First-principles data

Formula  Space group  Case  Method  Remark  Result
copper dialuminide  No. 140  boron interstitial defect (Bᵢ), lowest-energy site, B coordinated by 5 Al and 2 Cu  r²SCAN  rough, from a coarse k-mesh  trace of the relaxation volume tensor 8.0 Å³
aluminum  -  tin at a substitutional site (Sn_Al)  r²SCAN  the same calculation in PBEsol missed its lab check  trace of the relaxation volume tensor 11.0 Å³; biaxial strain coefficient of the formation energy, (111) plane, tensile strain positive -75 meV/%; slope of defect formation energy vs. axial tensile strain, uniaxial stress in the [100] direction -22 meV/%